Calculated properties

formula	symmetry	case	functional	remark	result
orthorhombic Ge1 O4 Si1	Cmmm	neutral Ge monovacancy, 24-atom cell	DFT (PBEsol)	doubtful: the moment doesn't fit the electron count, so bands are partly filled on this k-mesh	net magnetic moment of the simulation cell (spin only) 3.123 μ_B; highest spin moment of any atom 0.383 μ_B
trigonal Ge1 Si7	P3m1	-	r2SCAN meta-GGA	-	cell parameter a 3.857 Å; lattice constant c 12.66 Å
monoclinic Al12 As1 P9 Sb2	Cm	-	SevenNet-0 (machine-learned potential)	-	bulk modulus 78 GPa
nickel orthosilicate spinel	-	substitutional Sb on the Si site, 1 in 4	PBEsol+U	doubtful: the moment doesn't fit the electron count, so bands are partly filled on this k-mesh	net magnetic moment of the simulation cell (spin only) 15.12 μ_B; highest spin moment of any atom 1.733 μ_B
rhombohedral Br3 F3 Sc2	R3	2D slab, 1 layer	DFT-LDA	-	calculated E$_{g}$ 2.9 eV
rhombohedral lead cadmium telluride PbCdTe$_{2}$ (11$\bar{2}$0)	R$\bar{3}$m	4.5 Å film	PET-OMat-S (machine-learned potential)	-	surface energy 0.1 J/m²
Nb4FeSe8	C2/m	-	DFT-LDA	-	average DOS within approximately ±0.4 eV of the Fermi level 0.532 states/eV per atom
Nb2WV3C3	R3	-	vdW-DF-cx	-	V/N 12 Å³/atom
InSbSe3	-	sheet	vdW-DF-cx	doubtful	electron affinity χ 5.2 eV
cubic intermetallic ZrNi$_{5}$	F$\bar{4}$3m	substitutional Cu on the Ni site (16-fold site), 1 in 20	optB88-vdW	doubtful: it includes the strain energy of another functional's geometry	substitution energy -0.2 eV
trigonal tantalum niobium silicide TaNbSi	P3m1	-	DFT (PBE)	-	V/N 18 Å³/atom
rutile-type iridium oxide (001)	-	7.9 Å film	DFT (PBE)	-	average DOS within approximately ±0.2 eV of the Fermi level 0.838 states/eV per atom
trigonal Al1 As1 Ga2 P2	P3m1	-	DFT (PBEsol)	-	cell parameter a 3.902 Å; lattice constant c 9.566 Å; crystallographic density D$_{x}$ 3.993 g/cc; mean nearest-neighbour distance 2.373 Å; minimum interatomic distance 2.356 Å
orthorhombic tungsten molybdenum selenide WMoSe$_{4}$	Pmma	2D slab, 4 layers	DFT-LDA	-	direction-averaged hole mass m$_{h}$ (harmonic mean) 0.819 mₑ
In2PSb	P3m1	(11-20) surface, 6.7 Å film	PBE+D3	-	electron affinity χ 4.3 eV
Ge2SiN4	R3m	Ga substituting for Si (6-fold site), 1 in 4	DFT (PBEsol)	doubtful: the moment doesn't fit the electron count, so bands are partly filled on this k-mesh	calculated largest energy gap near the Fermi level 1.804 eV; calculated E$_{gap}$ (HOMO-LUMO) 0.000 eV
monoclinic tungsten molybdenum silicide WMoSi$_{4}$ (100)	C2/m	11.8 Å film	DFT (PBE)	-	surface energy 2.4 J/m²
trigonal Nb1 S1 Se3 W1	P3m1	-	DFT (PBE)	-	average DOS within approximately ±0.4 eV of the Fermi level 0.383 states/eV per atom
trigonal calcium zinc antimonide CaZn$_{2}$Sb$_{2}$	P$\bar{3}$m1	-	optB86b-vdW	doubtful: it includes the strain energy of another functional's geometry	ΔE$_{f}$ -0.4 eV/atom
orthorhombic Ge1 O8 Si3	Cmmm	neutral O monovacancy (site 2 of 3), 24-atom cell, from the pure elements	r2SCAN meta-GGA	-	energy of formation 5.8 eV
Ni2GeSi	Pmc21	(010) surface, 16.9 Å film	DFT (PBEsol)	-	vacuum work function 4.5 eV
InGa3AlP5	R3m	(11-20) surface, 5.9 Å film	r2SCAN meta-GGA	-	calculated direct band gap 0.892 eV
B1 lithium chloride (110)	-	19.7 Å film	r2SCAN meta-GGA	-	mean nearest-neighbour distance 2.484 Å; slab thickness d between the centres of the outermost atoms 18.13 Å; minimum interatomic distance 2.363 Å
cubic lithium sodium sulfide LiNaS	F$\bar{4}$3m	-	DFT-LDA	-	V/N 19 Å³/atom